Calculated properties

Calculations on Na_Hf in m-hafnium(IV) oxide (N↑ − N↓ equivalent to 1 μB at q = 0 and 0 μB at q = -1, higher-lying local minimum at q = 0) with DFT (r2SCAN) yield a mass-weighted displacement ΔQ between charge states 0 and -1 of 2.99 amu^½ Å and a maximum atomic displacement between charge states 0 and -1 of 0.15 Å.